DFT results

When the (100) surface of LiSc in P4/nmm (8.0 Å film) is calculated with BLYP (remark: doubtful: it includes the strain energy of another functional's geometry), the surface energy is 0.8 J/m².

We ran PET-OMat-S (machine-learned potential) on a (10-10)-oriented surface of MoAl₅ in P6₃22 (4.2 Å thick film) and found that its surface energy is 1.8 J/m².

We ran PET-OMat-S+D3(BJ) (machine-learned potential) on a (1 1 0)-oriented surface of sinoite (Si₂N₂O) (14.2 Å thick film) and found that its surface energy is 2.1 J/m².

We ran GGA-PBE on the (001) surface of rutile TiO2 in P42/mnm (14.6 Å film) (remark: doubtful: it includes the strain energy of another functional's geometry) and found that its surface energy is 1.1 J/m². Measurements on TiO2 (rutile, P42/mnm) find a mean surface energy of 2.2 J/m² (anhydrous surface).

We ran revPBE on a (0 1 0)-oriented surface of AuAg in Pmmn (12.1 Å thick film) (remark: doubtful: it includes the strain energy of another functional's geometry) and found that its surface energy is 0.6 J/m².

When a (10-10)-oriented surface of HfTi₂N₃ in P-3m1 (10.6 Å thick film) is calculated with MACE-MPA-0 (machine-learned potential), the surface energy is 2.5 J/m².

We ran SevenNet-l3i5 (machine-learned potential) on the (11-20) surface of InAlPSb in R3m (10.5 Å film) and found that its surface energy is 0.3 J/m².

We ran r²SCAN on the (11-20) surface of Hf2Ti2CN3 in R-3m (6.3 Å film) (remark: doubtful: it includes the strain energy of another functional's geometry) and found that its surface energy is 3.1 J/m².

When a (10-10)-oriented surface of GaN (5.6 Å thick film) is calculated with PBE+D3(BJ) (remark: doubtful: it includes the strain energy of another functional's geometry), the surface energy is 1.7 J/m².

When a (0 0 1)-oriented surface of Al₄SiO₈ in C2/m (7.4 Å thick film) is calculated with MACE-MPA-0 (machine-learned potential), the surface energy is 1.4 J/m².

We ran GGA-PBEsol on a (1 0 0)-oriented surface of CoNiSi₄ in C2/m (18.5 Å thick film) and found that its surface energy is 1.5 J/m².

We ran GGA-PBE on a (1 0 0)-oriented surface of ordered Ta₀.₅Nb₀.₅C in C2/m (15.7 Å thick film) and found that its surface energy is 1.5 J/m².

We ran PW91 on the (001) surface of Ti in Fm-3m (6.2 Å film) (remark: doubtful: it includes the strain energy of another functional's geometry) and found that its surface energy is 1.6 J/m². As measured, Ti (phase not stated) has a mean surface energy of 1.7 J/m² (high temperature, printed temperature unit doubtful).

We ran GGA-PBEsol on a (0001)-oriented surface of Re₂Cr in P-3m1 (19.7 Å thick film) (remark: doubtful: it includes the strain energy of another functional's geometry) and found that its surface energy is 2.6 J/m².

We ran CHGNet 0.3.0 (machine-learned potential) on the (100) surface of PrAg2Si2 in I4/mmm (4.2 Å film) and found that its surface energy is 0.7 J/m².

When the (11-20) surface of wurtzite AlP in P63mc (9.7 Å film) is calculated with r²SCAN, the surface energy is 0.9 J/m².

We ran DFT-LDA on a (11-20)-oriented surface of BaAgAs in P6₃/mmc (4.5 Å thick film) and found that its surface energy is 0.9 J/m².

When a (0 0 1)-oriented surface of RhCo in C2/m (7.9 Å thick film) is calculated with r²SCAN (remark: doubtful: it includes the strain energy of another functional's geometry), the surface energy is 2.3 J/m².

When a (1 1 0)-oriented surface of IrCuAl₂ in P4/mmm (6.3 Å thick film) is calculated with PET-OMAD-S (machine-learned potential), the surface energy is 1.5 J/m².

We ran vdW-DF-cx on a (11-20)-oriented surface of ordered TiSe₀.₅S₀.₅ in P-6m2 (9.8 Å thick film) (remark: doubtful: it includes the strain energy of another functional's geometry) and found that its surface energy is 1.5 J/m².

We ran GGA-PBE on a (1 0 0)-oriented surface of ordered Mg₀.₅Zn₀.₅O in Pmmn (4.6 Å thick film) and found that its surface energy is 1.9 J/m².

We ran PET-OMat-S (machine-learned potential) on the (110) surface of chalcopyrite CuGaS2 in I-42d (5.7 Å film) and found that its surface energy is 0.4 J/m².

When the (010) surface of VCr3B3C in Amm2 (7.3 Å film) is calculated with PET-OMat-S (machine-learned potential), the surface energy is 3.5 J/m².

We ran GGA-PBEsol on the (11-20) surface of Cu2SeBr in R3m (3.9 Å film) and found that its surface energy is 0.3 J/m².